Calculated properties

PBEsol run on SrMgCuSi₂ (strontium magnesium copper silicide) (I-4m2) finished: electrical resistivity at 300 K = 12.0 micro-ohm cm
LDA run on ordered Ga₀.₅Al₀.₅P₀.₅As₀.₅ (R3m) finished: volume per atom = 21.2 Å^3/atom
HSE06+D3 run on BaAs2O4 (R-3m) finished: mass per unit volume = 4.905 g/cm^3, avg. NN distance r_NN = 1.972 Å, length of lattice vector a = 3.742 Å, c lattice constant = 29.41 Å, mean distance between the As site and its first-shell neighbors = 1.725 Å
r2SCAN run on CdAg₂SiSe₂Te₂ (C2) (remark: without LO-TO splitting) finished: highest phonon wavenumber at q = 0 (without LO–TO splitting) = 393 1/cm
HSE06 run on Ba₂PtSi (barium platinum silicide) (R3m) (remark: doubtful: it includes the strain energy of another functional's geometry) finished: E_form = -0.75 eV atom⁻¹
MEAM (force field) run on L11 CuPt (R-3m) (remark: without LO-TO splitting) finished: highest phonon wavenumber at q = 0 (without LO–TO splitting) = 170 1/cm
PBEsol run on alpha-Ti (P6₃/mmc), uniaxial strain ε = -1% along [11-20] (remark: without LO-TO splitting) finished: highest phonon wavenumber at q = 0 (without LO–TO splitting) = 190 1/cm
HISS run on inverse perovskite InSc₃N, uniaxial strain ε = -3.6% along [110] finished: lowest optical-branch frequency at the BZ center (negative for an imaginary mode) = 157.1 1/cm